First-principles data

| crystal | system | theory | remark | result |
|---|---|---|---|---|
| amorphous HfO2 with 6.7 OH per nm² | reaction O-H* + HfCp(OMe)3 → O-Hf(C5H5)(OMe)2* + MeOH (HfCp(OMe)3 = (cyclopentadienyl)trimethoxohafnium) at a full inhibitor layer of aniline (bound by aniline + OH* → C6H6N* + H2O; 4.2 per nm²), 1.19 nm² cell, gas at 10 Pa | transition-state theory on optB88-vdW//r2SCAN+rVV10 | not checked against measurements; a surface atom is drawn up, over an unknown barrier; an unconfirmed saddle; one patch of a glass that a learned potential made; with estimated vibrations | lg(k/s⁻¹) for the reaction starting from the adsorbed state, 250 °C -11.8 |
| (110)-oriented W with a (2×1) superstructure of O in threefold hollows (one O per two surface W atoms) | reaction MoCl5 → MoCl4* + Cl* at a full inhibitor layer of butanethiol (bound by BuSH → C4H9S* + ½ H2; 5.3 per nm²), 1.70 nm² periodic slab model | rev-vdW-DF2//r2SCAN+rVV10 | not checked against measurements; a higher saddle may lie on the way; an inhibitor lifts off the surface, over an unknown barrier; an unconfirmed saddle; includes a rearrangement of the surface; the inhibitors move aside, over an unknown barrier | transition-state energy referenced to the reactants at infinite separation 1.15 eV |
| bare (110) face of copper | reaction Hf(NMe2)4 → C8H23HfN4* + H* (by C-H scission; Hf(NMe2)4 = tetrakis(dimethylamido)hafnium) at a full inhibitor layer of aniline (bound by aniline → C6H6N* + ½ H2; 3.7 per nm²), 1.08 nm² periodic slab model | optB88-vdW//r2SCAN+rVV10 | not checked against measurements | transition-state energy referenced to the reactants at infinite separation 0.25 eV; reaction barrier from the adsorbed state 1.27 eV; energy change of reaction from isolated reactants to adsorbed products -0.19 eV |
| a-Al2O3 with 7.2 OH nm⁻², bearing O-Ru(C5H5)* from O-H* + RuCp2 → O-Ru(C5H5)* + CpH | reaction Ru(C5H5)* + H2 → RuH* + CpH, in-plane cell area 1.11 nm², pressure of the gas 10 Pa | transition-state theory on rev-vdW-DF2//r2SCAN+rVV10 | not checked against measurements; a bond of the adsorbed molecule is much longer than in the gas; a lower path may exist; one patch of a glass that a learned potential made; the product can fall back, so it assumes a further step that takes 1 s; the slab has a lower form; with estimated vibrations | lg(r_net / s⁻¹) per site, competing pathways excluded, T = 150 °C -15.4; lg(r_net / s⁻¹) per site, competing pathways excluded, T = 250 °C -14.6; lg(r_net / s⁻¹) per site, competing pathways excluded, T = 350 °C -14.2; lg(r_net / s⁻¹) per site, competing pathways excluded, T = 450 °C -13.8 |
| bare (110) face of NiAl | bis(ethylcyclopentadienyl)ruthenium adsorbed on a full inhibitor layer of butanethiol (bound by BuSH → C4H9S* + ½ H2; 6.5 per nm²), less one molecule per cell,, 0.92 nm² periodic slab model | transition-state theory on optB88-vdW//r2SCAN+rVV10 | not checked against measurements; the reference layer relaxed to a lower form; with estimated vibrations | Arrhenius activation energy of molecular desorption at 250 °C 0.92 eV; log10 of the molecular desorption rate constant in s⁻¹ at 150 °C 7.2; log10 of the molecular desorption rate constant in s⁻¹ at 250 °C 9.3; log10 of the molecular desorption rate constant in s⁻¹ at 350 °C 10.8 |
| Ru(0001)-(1×1)-H with H in fcc sites | methoxo(methyl)bis(methylcyclopentadienyl)hafnium adsorbed, 1.01 nm² periodic slab model | rev-vdW-DF2//r2SCAN+rVV10 | not checked against measurements; crowded by its periodic images | molecular ΔE_ads (negative for binding) -0.75 eV |
| bare Mo(110) versus α-cristobalite SiO2(101) with 4.9 Cl per nm² | initial uptake of MoCl5 with no inhibitor, precursor partial pressure 10 Pa | transition-state theory on rev-vdW-DF2//r2SCAN+rVV10 (no better than guessing on published processes) | this method missed its lab check on sticking probabilities; first steps on ideal surfaces, not a film's selectivity; this approach missed its lab check on selectivity; uptake on Mo(110) may be too high | log10 of the uptake rate on Mo(110) over that on chlorinated cristobalite (250 °C) 16.0 |
| a-SiO2 (4.1 OH/nm²) | reaction O-H* + Ir(MeCp)(chd) → O-Ir(MeCp)(chd·H)* (Ir(MeCp)(chd) = (1,3-cyclohexadiene)(methylcyclopentadienyl)iridium) at a full inhibitor layer of (dimethylamino)trimethylsilane (bound by SiMe3(NMe2) + H* → SiC3H9* + C2H7N; 2.8 per nm²), in-plane cell area 1.45 nm², pressure of the gas 10 Pa | transition-state theory on HSE06-D3(BJ)//r2SCAN+rVV10 | not checked against measurements; from a constrained structure, not a true saddle; one patch of a glass that a learned potential made; the final products' energy is unknown; the slab has a lower form; with estimated vibrations | lg(r_net / s⁻¹) per site, competing pathways excluded, T = 150 °C -61.9; lg(r_net / s⁻¹) per site, competing pathways excluded, T = 250 °C -50.4; lg(r_net / s⁻¹) per site, competing pathways excluded, T = 350 °C -42.6 |
| amorphous Si2N2O surface terminated with 1.7 NH2, 3.4 OH and 3.4 NH groups per nm² | bis(ethylcyclopentadienyl)ruthenium adsorbed on a full inhibitor layer of (dimethylamino)trimethylsilane (bound by SiMe3(NMe2) + H* → SiC3H9* + C2H7N; 2.5 per nm²), in-plane cell area 1.18 nm², pressure of the gas 10 Pa | transition-state theory on ωB97M-V//r2SCAN+rVV10 | not checked against measurements; one patch of a glass that a learned potential made; the slab has a lower form; with estimated vibrations | log10(equilibrium coverage) of the molecularly adsorbed species at 250 °C, as a fraction of sites and with reactions neglected -7.6 |
| bare (100) face of TiN | reaction CH3S* + H2 → MeSH + H* at a full inhibitor layer of methanethiol (bound by MeSH → CH3S* + ½ H2; 6.2 per nm²), in-plane cell area 1.78 nm², pressure of the gas 10 Pa | transition-state theory on r2SCAN+rVV10 | this method missed its lab check on layers' densities and losses | log10[k_des(product) (s⁻¹)] at 250 °C 8.7; base-10 logarithm of the reactive sticking coefficient, 250 °C -12.4 |
| bare cubic TaN(100), distorted | reaction MoO2Br2 → MoOBr2* + O*, 1.54 nm² cell | rev-vdW-DF2//r2SCAN+rVV10 | r2SCAN+rVV10 missed its lab check on barriers; a higher saddle may lie on the way; its electronic state is in doubt; other bonds change too; the ideal slab's distortion is peculiar to this cell; the saddle may be that of another motion | reaction barrier from the adsorbed state 1.16 eV; transition-state energy referenced to the reactants at infinite separation -4.65 eV |
| amorphous-like RuO2 layer on Ru(0001) with 3.8 surface OH per nm² (modelling Ru's native oxide) | reaction O-H* + Ru(EtCp)2 → O-Ru(EtCp)* + EtCpH (Ru(EtCp)2 = bis(ethylcyclopentadienyl)ruthenium) at a full inhibitor layer of acetic acid (bound by AcOH + OH* → C2H3O2* + H2O; 3.8 per nm²), less one molecule per cell,, in-plane cell area 1.57 nm², pressure of the gas 10 Pa | transition-state theory on r2SCAN+rVV10 | not checked against measurements; one patch of a glass that a learned potential made; the reference layer relaxed to a lower form; with estimated vibrations | Arrhenius activation energy at 250 °C, relative to the adsorbed state 2.01 eV; log10 of the frequency factor for reaction of the adsorbed molecule in s⁻¹ at 250 °C 12.6; lg(k/s⁻¹) for the reaction starting from the adsorbed state, 250 °C -6.7; log k_b (base 10, backward reaction, s⁻¹) at 250 °C 3.7; E_A (Arrhenius) for volatile product desorption at 250 °C 1.00 eV; log10 of the attempt frequency for desorption of the volatile product in s⁻¹ at 250 °C 19.0 |
| amorphous Ta2O5 with 4.7 OH per nm², carrying the product of O-H* + Mo(PhEt)2 → O-Mo(PhEt)(PhEt·H)* | reaction Mo(PhEt)(PhEt·H)* + H2 → MoH(PhEt)(PhEt·H)* + H* (with that H on an atom that held the fragment), 1.27 nm² cell, gas at 10 Pa | transition-state theory on rev-vdW-DF2//r2SCAN+rVV10 | not checked against measurements; a higher saddle may lie on the way; a lower path may exist; includes a rearrangement of the surface; one patch of a glass that a learned potential made; the adsorbed and transition states count from slightly different forms of the surface; the precursor's own reaction is doubtful; the reference surface isn't in its lowest form; the slab has a lower form; the surface rearranged as it relaxed; with estimated vibrations | lg(k/s⁻¹) for the reaction starting from the adsorbed state, 250 °C 0.0 |
| bare Mo(110) | Mo(CO)6 adsorbed on a full inhibitor layer of benzenethiol (bound by PhSH → C6H5S* + ½ H2; 2.0 per nm²), less one molecule per cell,, 1.54 nm² cell | transition-state theory on rev-vdW-DF2//r2SCAN+rVV10 | not checked against measurements; the adsorbed molecule has taken so much charge that it has all but reacted; with estimated vibrations | Arrhenius activation energy of molecular desorption at 250 °C 4.87 eV; log10 of the molecular desorption rate constant in s⁻¹ at 150 °C -37.4; log10 of the molecular desorption rate constant in s⁻¹ at 250 °C -26.3; log10 of the molecular desorption rate constant in s⁻¹ at 350 °C -18.8 |
| bare β-Mo2N(001) | reaction SiMe3(NMe2) → SiMe3* + NMe2* (SiMe3(NMe2) = (dimethylamino)trimethylsilane), in-plane cell area 1.44 nm², pressure of the gas 10 Pa | transition-state theory on optB88-vdW//r2SCAN+rVV10 | r2SCAN+rVV10 missed its lab check on sticking probabilities; its electronic state is in doubt; r2SCAN+rVV10's magnetism here may be an artefact; the path was followed in a higher electronic state; the slab has a lower form; with estimated vibrations | lg(k/s⁻¹) for the reaction starting from the adsorbed state, 250 °C 3.0 |
| (0001) surface of β-Si3N4 bearing 6.0 chlorine atoms and 6.0 NH groups per square nanometer | reaction MoF6 → MoF5(Cl)* + F* (in which the surface's Si-Cl bond parts, with what it took from the surface in brackets), in-plane cell area 1.50 nm², pressure of the gas 10 Pa | transition-state theory on HSE06-D3(BJ)//r2SCAN+rVV10 | r2SCAN+rVV10 missed its lab check on sticking probabilities; a product has no bond to the surface, and might desorb | log k_b (base 10, backward reaction, s⁻¹) at 250 °C -10.6 |
| hydroxylated rutile SnO2(110), with 4.7 terminal OH and 4.7 bridging OH per nm² | reaction O-H* + Ru(dmbd)(CO)3 → O-Ru(CO)3(dmbd·H)* (Ru(dmbd)(CO)3 = tricarbonyl(2,3-dimethylbutadiene)ruthenium), 1.29 nm² cell, gas at 10 Pa | transition-state theory on rev-vdW-DF2//r2SCAN+rVV10 | this method missed its lab check on sticking probabilities; other bonds change too; sensitive to the slab's thickness; the product can fall back, so it assumes a further step that takes 1 s; the saddle may be that of another motion; with estimated vibrations | lg(r_net / s⁻¹) per site, competing pathways excluded, T = 150 °C -13.4; lg(r_net / s⁻¹) per site, competing pathways excluded, T = 250 °C -13.7; lg(r_net / s⁻¹) per site, competing pathways excluded, T = 350 °C -13.9; lg(r_net / s⁻¹) per site, competing pathways excluded, T = 450 °C -14.0 |
| hydroxylated wurtzite ZnO(0001), with 5.6 bridging OH per nm² | bis(ethylcyclopentadienyl)ruthenium adsorbed on a full inhibitor layer of butanethiol (bound by BuSH + OH* → C4H9S* + H2O; 5.5 per nm²), less one molecule per cell,, 1.44 nm² cell | HSE06-D3(BJ)//r2SCAN+rVV10 | not checked against measurements; the polar slab has an unscreened field | molecular ΔE_ads (negative for binding) -0.56 eV |